amorphous SiO$_2$ with an areal OH density of 4.1 groups/nm², reaction O-H* + SiH3(NiPr2) → O-SiH3* + HNiPr2 (first ligand exchange), 1.45 nm² slab cell
functional: rev-vdW-DF2//r2SCAN+rVV10
remark: r2SCAN+rVV10 missed its lab check on barriers; one patch of a glass that a learned potential made; the reference surface relaxed to a lower form
activation barrier relative to the adsorbed state: 0.21 eV
saddle-point energy relative to the separated reactants: -0.85 eV
energy barrier of the reverse surface reaction, from adsorbed products: 0.24 eV
overall energy barrier including desorption (largest rise from any state to a later one): 0.43 eV